Calculated properties

Crystal, Symmetry, System, Theory, Theoretical band gap [eV]
Ga3Al5Sb7As, R3m, -, GGA-PBEsol, 0.15
KAlTe2, P42/m, -, GGA-PBEsol, 1.79
RaMnTeO6, P312, at 6 GPa, AK13, 2.27
C4H12F2CuN20, P4nc, -, HISS, 5.00
Mn5Pt, "Cmmm, #65", +1.12% [001]/[100] shear strain, LDA (VWN), 0.00
K2CaZrSe4, P2/m, -, GGA-PBEsol, 0.68
Ba2Y2O5, "C2/m, #12", in the unit cell of Ba2Sc2O5, HSE, 5.00
ordered Ru2Si0.5Ge0.5, "Pmc2_1, #26", -, HSEsol, 0.00